DFT results

## Pm-3m KHgF3(100) on I4/mmm Sr3Ti2O7(001)
r²SCAN+rVV10 results
interface separation energy: 1.41 J m-2
shortest interatomic distance across the interface: 2.10 Å
interface dipole: 1.55 eV

## P42/mnm MoO2(100) on Imm2 SrSi6N8(010)
r²SCAN+rVV10 results
remark: this method failed a lab check: work of separation
interface separation energy: 3.06 J m-2

## Zn(0001)/SiGe(110)
r²SCAN+rVV10 results
remark: this method failed a lab check: work of separation
interface separation energy: 1.32 J m-2

## TiC(100)/TiAlN2(001) [rock salt (100)]
r²SCAN+rVV10 results
interface separation energy: 4.48 J m-2
shortest interatomic distance across the interface: 2.06 Å
contact potential difference (CPD): 2.86 eV